Within MACE-MPA-0 (machine-learned potential), orthorhombic ZnSiN2 (space group Pna21) (+1.6% biaxial strain in the (010) plane) is found to have an E_strain of 6.176 meV per atom and a ⟨σ∥⟩ (tension positive) of 5.764 GPa. Within PET-OMAD-S (machine-learned potential), spinel CuIr₂S₄ (-4.5% biaxial strain in the (001) plane, other dimensions held) is found to have an E_strain of 65.31 meV per atom and a ⟨σ∥⟩ (tension positive) of -15.80 GPa. Within PET-OMAD-S (machine-learned potential), Pb₂SnTiO₆ (space group Amm2, #38) (+1% biaxial strain in the (001) plane) is found to have an E_strain of 1.662 meV per atom and a ⟨σ∥⟩ (tension positive) of 2.025 GPa. Within DFT-LDA, MgZn2S3 (space group P3m1) (+3% biaxial strain in the (0001) plane) is found to have an E_strain of 14.80 meV per atom and a ⟨σ∥⟩ (tension positive) of 4.053 GPa. Within PET-OMat-S+D3(BJ) (machine-learned potential), In₂Ga₂P₃As (space group R3m, #160) (+1.5% biaxial strain in the (0001) plane) is found to have an E_strain of 4.284 meV per atom and a ⟨σ∥⟩ (tension positive) of 1.949 GPa. Within GGA-PBEsol, a sheet of ScSbSeTe₂ (-1.2% biaxial strain in its plane) is found to have an E_strain of 2.509 meV per atom and a mean in-plane 2D stress (positive = tensile) of -1.073 N/m. Within GGA-PBE, Cu2Al2SbPCl2 (space group C2) (+0.8% biaxial strain in the (100) plane) is found to have an E_strain of 0.747 meV per atom and a ⟨σ∥⟩ (tension positive) of 0.631 GPa. Hg₈S₅Se₃ (space group P3m1, #156) (+0.8% uniaxial strain along [0001]) was studied in PET-OMAD-S (machine-learned potential), where its E_strain equals 0.339 meV per atom and its longitudinal stress in uniaxial tension (+) or compression (−) equals 0.504 GPa. Within MACE-MPA-0 (machine-learned potential), MnGe (space group P213) (-0.75% biaxial strain in the (001) plane) is found to have an E_strain of 1.226 meV per atom and a ⟨σ∥⟩ (tension positive) of -1.971 GPa. Li₃LaBi₂ (space group P3̄m1, #164) (+2% biaxial strain in the (0001) plane) was studied in PBE+D3(BJ), where its E_strain equals 5.378 meV per atom and its ⟨σ∥⟩ (tension positive) equals 1.748 GPa. Co₅Ni (space group P2/m, #10) (+1.5% biaxial strain in the (001) plane) was studied in CHGNet 0.3.0 (machine-learned potential), where its E_strain equals 3.986 meV per atom and its ⟨σ∥⟩ (tension positive) equals 4.051 GPa. In₂AlPAs₂ (space group Imm2, #44) (+4.5% shear strain between [010] and [001]) was studied in PET-OMat-S (machine-learned potential), where its E_strain equals 6.910 meV per atom and its shear stress τ equals 1.873 GPa. TaSiC₂ (space group P3m1, #156) (+1% biaxial strain in the (0001) plane, other dimensions held) was studied in PET-OMAD-S (machine-learned potential), where its E_strain equals 3.450 meV per atom and its ⟨σ∥⟩ (tension positive) equals 4.446 GPa. zirconium titanate (ZrTiO₄) (space group P2/c, #13) (-1% biaxial strain in the (010) plane) was studied in HSE (remark: doubtful: it includes the strain energy of another functional's geometry), where its E_strain equals 1.539 meV per atom. stannite-type Cu₂HgGeS₄ (+2% biaxial strain in the (001) plane, other dimensions held) was studied in r²SCAN, where its E_strain equals 7.388 meV per atom and its ⟨σ∥⟩ (tension positive) equals 3.074 GPa. Within PET-OMat-S (machine-learned potential), GeSiO₄ (space group P4̄2₁m, #113) (+2.4% biaxial strain in the (100) plane) is found to have an E_strain of 14.67 meV per atom and a ⟨σ∥⟩ (tension positive) of 10.88 GPa. defect chalcopyrite cadmium gallium selenide (+4.5% biaxial strain in the (001) plane, other dimensions held) was studied in PET-OMAD-S (machine-learned potential), where its E_strain equals 21.51 meV per atom and its ⟨σ∥⟩ (tension positive) equals 2.777 GPa. Within GGA-PBEsol, K₄CuAlF₈ (space group C2/m, #12) (-1% biaxial strain in the (001) plane) is found to have an E_strain of 1.141 meV per atom and a ⟨σ∥⟩ (tension positive) of -0.912 GPa. Within MACE-MPA-0 (machine-learned potential), Ga₃AlAsSb₃ (space group P3m1, #156) (-1% biaxial strain in the (10-10) plane) is found to have an E_strain of 1.830 meV per atom and a ⟨σ∥⟩ (tension positive) of -1.044 GPa. A sheet of SnGePCl (+2.25% biaxial strain in its plane) was studied in PET-MAD-S 1.6 (machine-learned potential), where its E_strain equals 4.595 meV per atom and its mean in-plane 2D stress (positive = tensile) equals 1.277 N/m. Within MACE-MPA-0 (machine-learned potential), Ti3Ta2Ru4Cu (space group P4mm) (+1.6% biaxial strain in the (001) plane, other dimensions held) is found to have an E_strain of 10.36 meV per atom and a ⟨σ∥⟩ (tension positive) of 6.587 GPa. MnFe2 (space group P-3m1) (+1.5% biaxial strain in the (10-10) plane, other dimensions held) was studied in MEAM (force field), where its E_strain equals 5.945 meV per atom and its ⟨σ∥⟩ (tension positive) equals 5.133 GPa. Co₄SiGe₃ (space group R3, #146) (+2% biaxial strain in the (0001) plane) was studied in r²SCAN, where its E_strain equals 10.35 meV per atom and its ⟨σ∥⟩ (tension positive) equals 7.076 GPa. A sheet of GaSbSe₂Te (+3% biaxial strain in its plane) was studied in rSCAN, where its E_strain equals 14.60 meV per atom and its mean in-plane 2D stress (positive = tensile) equals 2.675 N/m. Within rigid-ion Morse (force field), rhombohedral barium titanate (+0.8% biaxial strain in the (10-10) plane) (remark: doubtful) is found to have an E_strain of 1.582 meV per atom and a ⟨σ∥⟩ (tension positive) of 2.454 GPa. Ti₂TaNi₂PdGe₃ (space group Amm2, #38) (-1.5% biaxial strain in the (001) plane) was studied in vdW-DF, where its E_strain equals 5.300 meV per atom and its ⟨σ∥⟩ (tension positive) equals -3.763 GPa. Within r²SCAN, GaBP₂ (space group P4̄m2, #115) (-3% biaxial strain in the (001) plane) is found to have an E_strain of 21.93 meV per atom and a ⟨σ∥⟩ (tension positive) of -7.779 GPa. magnesium sulfide (MgS) (space group P6₃mc, #186) (-3% biaxial strain in the (0001) plane) was studied in PET-MAD-S 1.6 (machine-learned potential), where its E_strain equals 14.08 meV per atom and its ⟨σ∥⟩ (tension positive) equals -3.414 GPa. Within PW91, GaAlN2 (space group P3m1) (-0.5% biaxial strain in the (0001) plane) (remark: doubtful: it includes the strain energy of another functional's geometry) is found to have an E_strain of 5.538 meV per atom. Within optB88-vdW, Hf₂SSe₃ (space group P3m1, #156) (-1.5% biaxial strain in the (0001) plane, other dimensions held) is found to have an E_strain of 5.399 meV per atom and a ⟨σ∥⟩ (tension positive) of -2.399 GPa. In₃GaP₃As (space group R3m, #160) (+1% biaxial strain in the (0001) plane) was studied in GFN1-xTB (tight binding), where its E_strain equals 1.820 meV per atom and its ⟨σ∥⟩ (tension positive) equals 1.118 GPa. Within rigid-ion Morse (force field), γ-cobalt orthosilicate (+2.4% biaxial strain in the (110) plane, other dimensions held) is found to have an E_strain of 13.31 meV per atom and a ⟨σ∥⟩ (tension positive) of 8.617 GPa.